Calculated properties

| compound | symmetry | system | theory | result | measured |
|---|---|---|---|---|---|
| Fe7O9F3 | R3 | - | r2SCAN+U | calculated density 4.89 g cm⁻³; signed distance to the hull of all other phases (positive above) 63 meV per atom | - |
| Ca3Lu4O9 | C2/m | - | r²SCAN | calculated density 7.45 g cm⁻³; signed distance to the hull of all other phases (positive above) 40 meV per atom; cohesive energy 6.65 eV per atom | - |
| Hf3Ti2C | P63/mmc | - | GGA-PBEsol | calculated density 10.38 g cm⁻³; signed distance to the hull of all other phases (positive above) 79 meV per atom; total density of states (TDOS) at E_F 1.20 per eV per atom | - |
| Be4PoTe3 | Pmn21 | - | r2SCAN+rVV10 | calculated density 5.67 g cm⁻³; signed distance to the hull of all other phases (positive above) 8 meV per atom; cohesive energy 3.55 eV per atom | - |
| cation-ordered orthorhombic ZnTiN2 | - | - | r2SCAN+rVV10 | calculated density 4.94 g cm⁻³; signed distance to the hull of all other phases (positive above) -40 meV per atom; cohesive energy 5.15 eV per atom | - |
| Mo2Re3O2N8H5 | Cm | - | r2SCAN+rVV10 | calculated density 8.23 g cm⁻³; signed distance to the hull of all other phases (positive above) -17 meV per atom; cohesive energy 5.19 eV per atom | - |
| Hg4CdTe5 | I-4 | - | r2SCAN+rVV10 | calculated density 7.43 g cm⁻³; signed distance to the hull of all other phases (positive above) 3 meV per atom; cohesive energy 1.91 eV per atom; total density of states (TDOS) at E_F 0.00 per eV per atom | - |
| Cs2Cu2SnO4 | C2/c | - | r²SCAN | calculated density 4.49 g cm⁻³; signed distance to the hull of all other phases (positive above) 56 meV per atom; cohesive energy 3.94 eV per atom | - |
| CsNbWO5F2 | Pmm2 | - | r2SCAN+rVV10 | calculated density 5.67 g cm⁻³; cohesive energy 6.02 eV per atom | - |
| CoRh2Zn | Fm-3m | - | r²SCAN | calculated density 10.40 g cm⁻³; signed distance to the hull of all other phases (positive above) 17 meV per atom; cohesive energy 4.48 eV per atom; total density of states (TDOS) at E_F 0.80 per eV per atom | - |
| InTaO3 | C2/c | no spin | r²SCAN | calculated density 7.67 g cm⁻³; cohesive energy 6.22 eV per atom | - |
| VSe | P63/mmc | no spin | r²SCAN | calculated density 6.93 g cm⁻³; cohesive energy 4.16 eV per atom; total density of states (TDOS) at E_F 0.925 per eV per atom | - |
| MoBAs | Cmmm | - | r²SCAN | calculated density 7.04 g cm⁻³; cohesive energy 5.08 eV per atom; total density of states (TDOS) at E_F 0.26 per eV per atom | - |
| Pt4Ge3Te5 | P1 | no spin | r2SCAN+rVV10 | calculated density 10.49 g cm⁻³; cohesive energy 4.51 eV per atom; total density of states (TDOS) at E_F 0.394 per eV per atom | - |
| Ga2Te3 | Imm2 | - | r²SCAN | calculated density 5.37 g cm⁻³; signed distance to the hull of all other phases (positive above) 10 meV per atom; cohesive energy 2.89 eV per atom | Ga2Te3 (F-43m): cohesive energy 3.04 eV per atom (heats of formation); Ga2Te3 (cubic, F-43m): density 5.57 g/cm³ (298 K) |
| L12 FePt3 | - | - | r²SCAN | calculated density 18.17 g cm⁻³; signed distance to the hull of all other phases (positive above) -31 meV per atom; cohesive energy 5.71 eV per atom; total density of states (TDOS) at E_F 0.73 per eV per atom | density 18.42 g/cm³ (isoferroplatinum, calculated from X-ray cell) |